First-principles data

α-AlF₃(011̄2) (CN = 5 site), reaction Al* + 3 F* + 3 HCOOH(g) → Al vacancy + Al(HCOO)3(g) + 3 HF(g) at a top Al atom (originally bonded to 5 F), cell area 1.92 nm² by ωB97M-V//r2SCAN+rVV10 (remark: r2SCAN+rVV10 missed its lab check on which materials etch) -> overall reaction energy per removed atom 5.28 eV
one Cs atom on free-standing monolayer 1H-MoS2 with two S vacancies, one in each face and as close as they can be by RPBE on r2SCAN+rVV10 geometries (remark: not checked against measurements; assumes that the spin changes freely) -> through-plane migration barrier across the sheet from the landing site 9.40 eV
gaseous Se(OH)(OMe), name: hydroxo(methoxo)selenium by binary-encounter-Bethe (BEB) theory on Hartree-Fock orbitals with an ωB97M-V threshold (remark: not checked against measurements) -> σ_max (total electron-impact ionization) 9.63 Å², incident electron energy at maximum ionization cross section 80 eV
SiOCH, modeled as methylated amorphous SiO₂ with 2.8 Si-CH₃ and 1.4 OH per nm², reaction O-H* + RuCpEt(CO)2 → O-RuEt(CO)2* + CpH (RuCpEt(CO)2 = dicarbonyl(cyclopentadienyl)(ethyl)ruthenium) at a full inhibitor layer of bis(dimethylamino)dimethylsilane (bound by SiMe2(NMe2)2 + H* → SiC4H12N* + C2H7N; 0.7 per nm²), 10 Pa gas pressure, 1.45 nm² cell by transition-state theory on HSE06-D3(BJ)//r2SCAN+rVV10 (remark: not checked against measurements; one patch of a glass that a learned potential made; the slab may have a lower form; with estimated vibrations) -> log₁₀ of the net reaction rate per surface site (s⁻¹) at 150 °C, side reactions ignored -16.6, log₁₀ of the net reaction rate per surface site (s⁻¹) at 250 °C, side reactions ignored -12.9, log₁₀ of the net reaction rate per surface site (s⁻¹) at 350 °C, side reactions ignored -10.8